First-principles data

Within hybrid DFT (HSE06), the (100) surface of NaAcPb2S4 (I4/mmm) (11.8 Å film) is found to have a calculated energy gap of 2.32 eV.
EuMg2Ge2 (Fmmm) was studied in BEEF-vdW, where its density of electronic states g(E) within roughly 0.4 eV on either side of the Fermi level equals 0.989 states/eV per atom, its spin polarization around the Fermi energy equals 66.88 % and its maximum spin magnetic moment on a single atom equals 6.618 μ_B.